{"formula": "pristine Mo(110)", "case": "reaction C2F3O* + H2 → C2HF3O + H* at a full inhibitor layer of CF3COOH (bound by CF3COOH → C2OF3* + O* + ½ H2; 3.9 per nm²), 1.54 nm² slab cell, gas phase at 10 Pa", "xc": "transition-state theory on r2SCAN+rVV10", "remark": "this method missed its lab check on layers' densities and losses; a lower path may exist; the loss may only thin the layer", "log10 of the net rate per site in s⁻¹, ignoring competing reactions (150 °C)": -9.1, "log10 of the net rate per site in s⁻¹, ignoring competing reactions (250 °C)": -5.7, "log10 of the net rate per site in s⁻¹, ignoring competing reactions (350 °C)": -3.5, "log10 of the net rate per site in s⁻¹, ignoring competing reactions (450 °C)": -2.0}
{"formula": "clean TiN(100) surface", "case": "(ethylcyclopentadienyl)(pyrrolyl)ruthenium adsorbed, lateral cell area: 1.16 nm²", "xc": "r2SCAN+rVV10", "remark": "a lower, reacted state exists", "shortest distance from the molecule's N to the surface's Ti [Å]": 2.24, "net Bader charge of the adsorbed molecule [e]": -0.11}
{"formula": "bare W(110)", "case": "reaction [C6H5N]H* + Hf(NMe2)4 → [C6H5N]Hf(NMe2)3* + HNMe2 (Hf(NMe2)4 = tetrakis(dimethylamido)hafnium) at a full inhibitor layer of aniline (bound by aniline → C6H6N* + ½ H2; 2.7 per nm²), less one molecule per cell,, 1.48 nm² cell, gas at 10 Pa", "xc": "transition-state theory on optB88-vdW//r2SCAN+rVV10", "remark": "not checked against measurements; its electronic state is in doubt; with estimated vibrations", "log10 of the net rate per site in s⁻¹, ignoring competing reactions (150 °C)": 1.1, "log10 of the net rate per site in s⁻¹, ignoring competing reactions (250 °C)": -0.4, "log10 of the net rate per site in s⁻¹, ignoring competing reactions (350 °C)": -1.4}
{"formula": "Si(110), with one H on each top Si atom", "case": "GeCl4 adsorbed, 1.25 nm² cell", "xc": "rev-vdW-DF2//r2SCAN+rVV10", "remark": "not checked against measurements", "molecular adsorption energy (negative if bound) [eV]": -0.31}
{"formula": "pristine Ru(0001)", "case": "reaction [C12H28NSi]* + Ru(EtCp)2 → EtCp* + [C12H28NSi]Ru(EtCp)* (Ru(EtCp)2 = bis(ethylcyclopentadienyl)ruthenium) at a full inhibitor layer of (dimethylamino)dimethyl(octyl)silane (bound by SiMe2(nOct)(NMe2) → SiC12H28N* + ½ H2; 1.9 per nm²), 1.57 nm² slab cell, gas phase at 10 Pa", "xc": "transition-state theory on rev-vdW-DF2//r2SCAN+rVV10", "remark": "not checked against measurements; from a constrained structure, not a true saddle; with estimated vibrations", "log10 of the rate constant of the reaction from the adsorbed state in s⁻¹ (250 °C)": -29.3}
{"formula": "bare WC(0001), ending in W versus methylated amorphous SiO2 (a model of SiOCH), with 2.8 Si-CH3 and 1.4 OH per nm²", "case": "initial uptake of tricarbonyl(2,3-dimethylbutadiene)ruthenium with no inhibitor, precursor partial pressure 10 Pa", "xc": "transition-state theory on optB88-vdW//r2SCAN+rVV10 (no better than guessing on published processes)", "remark": "r2SCAN+rVV10 missed its lab check on sticking probabilities; first steps on ideal surfaces, not a film's selectivity; one patch of a glass that a learned potential made; the slab may have a lower form; this approach missed its lab check on selectivity; uptake on SiOCH may be too low; uptake on WC(0001) may be too high", "log10 of the uptake rate on WC(0001) over that on SiOCH (150 °C)": 10.5}
{"formula": "amorphous HfO2 with 6.7×10¹⁴ OH/cm²", "case": "reaction O-H* + Mo(cht)(CO)3 → O-Mo(CO)3(cht·H)* (Mo(cht)(CO)3 = tricarbonyl(cycloheptatriene)molybdenum), 1.19 nm² slab cell, gas phase at 10 Pa", "xc": "transition-state theory on HSE06-D3(BJ)//r2SCAN+rVV10", "remark": "r2SCAN+rVV10 missed its lab check on sticking probabilities; a higher saddle may lie on the way; a lower path may exist; one patch of a glass that a learned potential made; with estimated vibrations", "log10 of the rate constant of the reaction from the adsorbed state in s⁻¹ (250 °C)": -5.6}
{"formula": "amorphous InGaZnO4 with 6.9 OH per nm²", "case": "reaction O-H* + Ru(EtCp)2 → O-Ru(EtCp)* + EtCpH (Ru(EtCp)2 = bis(ethylcyclopentadienyl)ruthenium) at a full inhibitor layer of aniline (bound by aniline + OH* → C6H6N* + H2O; 4.3 per nm²), 1.16 nm² cell", "xc": "HSE06-D3(BJ)//r2SCAN+rVV10", "remark": "not checked against measurements; a higher saddle may lie on the way; one patch of a glass that a learned potential made; the slab has a lower form", "transition-state energy (relative to the separated reactants) [eV]": 3.45, "activation barrier (from the adsorbed state) [eV]": 4.26, "shift of the transition-state energy by the inhibitor (inhibited less uninhibited surface, each at its best site) [eV]": 2.73}
{"formula": "OH-functionalized 4H-SiC(0001) with one group on each top-layer Si atom", "case": "(1-ethyl-1,4-cyclohexadiene)(ethylbenzene)ruthenium adsorbed, lateral cell area: 0.98 nm²", "xc": "transition-state theory on rev-vdW-DF2//r2SCAN+rVV10", "remark": "not checked against measurements; crowded by its periodic images; on the hexagonally stacked one of this polytype's two terraces", "Arrhenius activation energy of molecular desorption (250 °C) [eV]": 0.66, "log10 of the rate constant of molecular desorption in s⁻¹ (150 °C)": 10.2, "log10 of the rate constant of molecular desorption in s⁻¹ (250 °C)": 11.7, "log10 of the rate constant of molecular desorption in s⁻¹ (350 °C)": 12.7}
{"formula": "(101) surface of α-cristobalite SiO2 with 4.9 Si–H bonds per nm²", "case": "reaction Si-H* + Ru(PhEt)(Et-chd) → Si-Ru(PhEt)(Et-chd·H)* (Ru(PhEt)(Et-chd) = (1-ethyl-1,4-cyclohexadiene)(ethylbenzene)ruthenium), lateral cell area: 1.63 nm²", "xc": "ωB97M-V//r2SCAN+rVV10", "remark": "not checked against measurements", "reaction energy (from the separated reactants to the adsorbed products, with the surface annealed) [eV]": -0.64}
{"formula": "amorphous Ta2O5 with 4.7×10¹⁴ OH/cm²", "case": "reaction O-H* + Ru(EtCp)(dmpd) → O-Ru(dmpd)* + EtCpH (Ru(EtCp)(dmpd) = (2,4-dimethylpentadienyl)(ethylcyclopentadienyl)ruthenium), 1.27 nm² slab cell, gas phase at 10 Pa", "xc": "transition-state theory on ωB97M-V//r2SCAN+rVV10", "remark": "r2SCAN+rVV10 missed its lab check on sticking probabilities; one patch of a glass that a learned potential made; the product can fall back, so it assumes a further step that takes 1 s; the saddle may be that of another motion; the slab has a lower form", "log10 of the net rate per site in s⁻¹, ignoring competing reactions (150 °C)": -12.6, "log10 of the net rate per site in s⁻¹, ignoring competing reactions (250 °C)": -9.8, "log10 of the net rate per site in s⁻¹, ignoring competing reactions (350 °C)": -7.6, "log10 of the net rate per site in s⁻¹, ignoring competing reactions (450 °C)": -6.1}
{"formula": "wurtzite CoO(0001) with 5.7 bridging OH per nm² (a model of native cobalt oxide)", "case": "reaction O-H* + Ru(EtCp)2 → O-Ru(EtCp)* + EtCpH (Ru(EtCp)2 = bis(ethylcyclopentadienyl)ruthenium) at a full inhibitor layer of (dimethylamino)trimethylsilane (bound by SiMe3(NMe2) + H* → SiC3H9* + C2H7N; 2.8 per nm²), lateral cell area: 1.40 nm²", "xc": "rev-vdW-DF2//r2SCAN+rVV10", "remark": "not checked against measurements; from a constrained structure, not a true saddle; this method nearly closes the oxide's gap", "transition-state energy (relative to the separated reactants) [eV]": 5.02, "activation barrier (from the adsorbed state) [eV]": 5.57, "shift of the transition-state energy by the inhibitor (inhibited less uninhibited surface, each at its best site) [eV]": 3.98}